Ag3Pt (Pm-3m), platinum 4f core state, reference: platinum, in space group 225 | r2SCAN meta-GGA | Fermi-level-referenced binding energy (BE): 70.45 eV | core-level shift (CLS): -0.62 eV | initial-state core-level shift: -1.27 eV | final-state contribution to the core-level shift: 0.65 eV
Sr4Nb3VO12 (Im-3m), Sr 3d core level, reference: strontium, in space group 225 | r2SCAN meta-GGA | Fermi-level-referenced binding energy (BE): 134.88 eV | core-level shift (CLS): 0.68 eV | initial-state core-level shift: -0.44 eV | final-state contribution to the core-level shift: 1.12 eV